PBE0-D3(BJ) on r2SCAN+rVV10 geometries run on amorphous SiOₓ with x = 1.5 (modelled as Si44O66), reaction Si-O + HCl → Si-Cl + H-O of one molecule with one Si-O bond, at one 1.63 Å bond picked as typical, with the attacked Si bonded to 3 O and 1 Si, and the leaving O to 2 Si at an angle of 146° to the bond (remark: the glass is a bond-switching model) finished: computed Γ-point band gap of the cell before the molecule is introduced = 4.65 eV, computed Γ-point electronic gap of the cell in the initial state (molecule in place, not yet reacted) = 4.62 eV
PBE0-D3(BJ) on r2SCAN+rVV10 geometries run on Hf2Si2O5N2 with an amorphous structure, reaction Si-O + NH3 → Si-NH2 + H-O of one molecule with one Si-O bond, at one representative 1.6 Å bond, attacked Si coordinated to 2 O and 2 N, leaving O coordinated to 1 Si and 2 Hf at 94° and 154° to that bond (remark: a learned potential made the glass) finished: computed Γ-point band gap of the cell before the molecule is introduced = 4.96 eV, computed Γ-point electronic gap of the cell in the initial state (molecule in place, not yet reacted) = 5.19 eV, computed Eg(Γ) of the product cell = 5.05 eV
PBE0-D3(BJ) on r2SCAN+rVV10 geometries run on GeO2 with an amorphous structure, reaction Ge-O + CH3OH → Ge-OCH3 + H-O of one molecule with one Ge-O bond, for one representative 1.74 Å Ge–O bond, attacked Ge coordinated by 4 O, leaving O by 2 Ge, Ge–O–Ge angle 126° (remark: a learned potential made the glass; the highest of 2 saddles) finished: computed band gap Eg at Γ for the transition structure = 5.34 eV
PBE0-D3(BJ) on r2SCAN+rVV10 geometries run on amorphous SiCN:H dielectric whose H atomic fraction is 21% (represented by Si46N32C26H28), reaction Si-N + HCl → Si-Cl + H-N of one molecule with one Si-N bond, at one 1.71 Å bond picked for a low transition state and as typical, with the attacked Si bonded to 1 H and 3 N, and the leaving N to 1 H and 2 Si at angles of 92° and 131° to the bond (remark: the glass is a bond-switching model; this glass's gap and easiest reactions may be those of defects; the highest of 2 saddles; the attacked bond doesn't fully break) finished: computed band gap Eg at Γ for the transition structure = 3.31 eV